Simulation summary

We ran r2SCAN+rVV10 on a surface Mo atom (bonded to 10 Mo, and to Cl of the adsorbate; level with the adsorbate-free surface's top heavy atom; one of 8 alike) beside the adsorbed product of the step MoCl3* → MoCl2* + Cl* (earlier: MoCl5 dissociates at its bond to Cl, then the fragment gives Cl to the face) on clean Mo(110) surface (adsorbate coverage of 0.89 per nm²) (remark: the product may have lower forms) and found that its shortest bond length Mo-Mo is 2.65 Å, its longest bond length Mo-Mo is 3.15 Å and its bond length Mo-Cl (to the adsorbate) is 2.58 Å.